Task: estimate the DFT (LDA) result for Ni₂Co₂ScMg (space group Imm2, no. 44).
Answer: D(E) averaged from about 0.4 eV below to about 0.4 eV above EF 1.154 states/eV per atom, spin polarization near the Fermi level -33.11 % and largest local magnetic moment (spin contribution) 0.926 Bohr magnetons

Task: estimate the SCAN result for InB₅P₄As₂ (space group P3m1, no. 156).
Answer: D(E) averaged from about 0.4 eV below to about 0.4 eV above EF 0.139 states/eV per atom

Task: estimate the optB88-vdW result for RhRuCa₂N₂ (space group Pmmm, no. 47).
Answer: D(E) averaged from about 0.4 eV below to about 0.4 eV above EF 0.496 states/eV per atom

Task: estimate the WC result for Al4N2AsSb (space group Pmm2).
Answer: D(E) averaged from about 0.4 eV below to about 0.4 eV above EF 0.196 states/eV per atom

Q: What does hybrid DFT (HSE06) give for NiCu₂Pt₆Co₃ (space group C2/m, no. 12)?
A: The D(E) averaged from about 0.4 eV below to about 0.4 eV above EF is 0.358 states/eV per atom, the spin polarization near the Fermi level is -21.90 %, the largest local magnetic moment (spin contribution) is 2.339 Bohr magnetons and the enthalpy of mixing ΔH_mix from the R3̄m end members CoPt₂Cu and CoPt₂Ni is 18.45 meV/atom.

Task: estimate the optB88-vdW result for Cu₂SrO₃ (space group Pmmn, no. 59) (-1.5% uniaxial deformation along [001], cell otherwise fixed).
Answer: D(E) averaged from about 0.4 eV below to about 0.4 eV above EF 0.296 states/eV per atom

Task: estimate the DFT (LDA) result for WSe3 (space group Imma).
Answer: D(E) averaged from about 0.4 eV below to about 0.4 eV above EF 0.540 states/eV per atom

Q: What does DFT (PBEsol) give for AuPdCa₂P₂ (space group Amm2, no. 38) (remark: doubtful)?
A: The D(E) averaged from about 0.4 eV below to about 0.4 eV above EF is 0.278 states/eV per atom.

Task: estimate the DFT (PBEsol) result for Ga₂Ni₂ScLa (space group C2/m, no. 12).
Answer: D(E) averaged from about 0.4 eV below to about 0.4 eV above EF 0.780 states/eV per atom

Q: What does HISS give for ordered Ba₁.₅Ca₂.₅Cd (space group P1, no. 1)?
A: The D(E) averaged from about 0.4 eV below to about 0.4 eV above EF is 0.917 states/eV per atom and the enthalpy of mixing ΔH_mix from the I4/m end members Ca₄Cd and Ba₄Cd is 25.15 meV/atom.

Q: What does SOGGA give for Co6In2CN (space group Fm-3m)?
A: The D(E) averaged from about 0.4 eV below to about 0.4 eV above EF is 0.869 states/eV per atom, the spin polarization near the Fermi level is -18.73 %, the max. Γ phonon freq. (computed cell) is 697.9 cm-1, the largest local magnetic moment (spin contribution) is 0.721 Bohr magnetons and the enthalpy of mixing ΔH_mix from the Pm3̄m end members Co₃InN and Co₃InC is 9.058 meV/atom.

Task: estimate the hybrid DFT (HSE06) result for AlV₃Nb₂ (space group R3̄m, no. 166).
Answer: D(E) averaged from about 0.4 eV below to about 0.4 eV above EF 0.808 states/eV per atom

Q: What does DFT (PBEsol) give for Nb2NiAl8 (space group P4/mmm)?
A: The D(E) averaged from about 0.4 eV below to about 0.4 eV above EF is 0.543 states/eV per atom, the shear modulus (VRH average) is 70.12 GPa, the E_Hill is 177.9 GPa, the C11 is 213.8 GPa, the C12 is 69.73 GPa and the C13 is 97.72 GPa.

Q: What does HSE06+D3(BJ) give for 4Hb-TaS2 (space group P63/mmc)?
A: The D(E) averaged from about 0.4 eV below to about 0.4 eV above EF is 0.404 states/eV per atom.

Task: estimate the WC result for Al₂ZnY₃ (space group P4/mmm, no. 123).
Answer: D(E) averaged from about 0.4 eV below to about 0.4 eV above EF 0.573 states/eV per atom

Task: estimate the DFT (r2SCAN) result for Hg₂V (space group I4/mmm, no. 139) (remark: doubtful: it relaxed to a cell whose proportions differ from the given one's by over 8%).
Answer: D(E) averaged from about 0.4 eV below to about 0.4 eV above EF 0.700 states/eV per atom, max. Γ phonon freq. (computed cell) 192.0 cm-1 and largest local magnetic moment (spin contribution) 2.809 Bohr magnetons